DFT results

Ag3CeCl8 (R-3m) by r2SCAN+rVV10 => Ag-4d N(E_F) per eV per Ag atom 1.02, Ce-5d N(E_F) per eV per Ce atom 0.076, Ce-4f N(E_F) per eV per Ce atom 0.24, Cl-3p N(E_F) per eV per Cl atom 0.48
URb3Cs2O6 (C2/m) by r2SCAN => net spin moment with SOC 0.62 μB per formula unit
Ti2NiPt (Pmmn) by r2SCAN => ⟨q_Bader⟩(Ti) 1.46 e, ⟨q_Bader⟩(Ni) -1.13 e, ⟨q_Bader⟩(Pt) -1.79 e
ordered YMg0.5Zn3.5 (P-4m2) by r2SCAN => electronic density of states at the Fermi level N(E_F) 0.53 per eV per atom
BaP3 (C2/m) by r2SCAN shifted to the HSE06 gap => principal refractive index at 589 nm (32° from a) 3.32, refractive index at 589 nm for light polarized along b 3.70, refractive index (589 nm, 45° from c) 3.81
BaHfS3 (R-3c) by r2SCAN => Ba-site V_zz 3.49 ×10²¹ V/m², Ba-site field-gradient asymmetry parameter 0.00, magnitude of e²qQ/h at the Ba site 19.9 MHz, highest NQR transition frequency for Ba 9.95 MHz, Hf-site V_zz 2.39 ×10²¹ V/m², Hf-site field-gradient asymmetry parameter 0.00
CuYAs2 (I4/mmm) by r2SCAN => plasma frequency ω_p 5.33 eV, RMS Fermi velocity 10.9 ×10⁵ m/s, product of resistivity and mean free path 21.2 ×10⁻¹⁶ Ω m², ω_p,min 1.20 eV, largest principal plasma frequency 6.47 eV, electrical resistivity times electron mean free path (ρ·λ) for transport along the best axis 14.5 ×10⁻¹⁶ Ω m²
Tl2KBSe3 (P2_1/m) by HSE06 => calculated band gap 1.53 eV
Li4OsTcO6 (C2) by HSE06 => calculated minimum direct band gap 1.94 eV
KNaV4O9·2H2O (C2/c) by r2SCAN+U => energy separation to the next valence band of the same spin 0.01 eV
CaMgNp2O8 (Cmmm) by r2SCAN => calculated minimum direct band gap 1.50 eV, calculated SOC-corrected band gap 1.14 eV
RhZnSr2O6 (P2_1/c) by r2SCAN => magnitude of e²qQ/h at the Zn site 0.881 MHz, highest NQR transition frequency for Zn 0.264 MHz, Rh-site V_zz -0.38 ×10²¹ V/m², Rh-site field-gradient asymmetry parameter 0.91